With rev-vdW-DF2, we obtain for Sn substituting for one Al atom at a depth of 1.1 Å in Al-terminated Al3Ti(110) (remark: this method missed its lab check on pure metals) a substitution energy (Sn taken from solid α-Sn, Al returned to solid Al) of 0.06 eV and a segregation energy (from the like site 4.0 Å deep, negative if this site is favored) of -0.47 eV.
Calculations on a single C dopant replacing a host atom 4.3 Å under the Rh(111) surface (relaxed C position: off-site) with r²SCAN+rVV10 on rescaled rev-vdW-DF2 geometries (remark: the same calculation in rev-vdW-DF2 missed its lab check on pure metals; the slab may have a lower magnetic state) yield a substitution energy (C taken from gaseous CH4 minus 2 H2, Rh returned to solid Rh) of 3.87 eV.
With RPBE on rescaled rev-vdW-DF2 geometries, we obtain for Sn in place of one Al atom 2.3 Å below the Al-terminated θ-CuAl2(001) surface (remark: the same calculation in rev-vdW-DF2 missed its lab check on pure metals) a substitution energy (Sn taken from solid α-Sn, Al returned to solid Al) of 0.84 eV and a segregation energy (from the like site 4.7 Å deep, negative if this site is favored) of 0.06 eV.
Calculations on Co/Si-terminated CoSi(100) with one Co atom 0.9 Å below the surface replaced by Ge (relaxed Ge position: off-site) with rev-vdW-DF2 (remark: this method missed its lab check on pure metals; the clean slab may be magnetic) yield a substitution energy (Ge taken from solid Ge, Co returned to ferromagnetic solid Co) of 0.66 eV.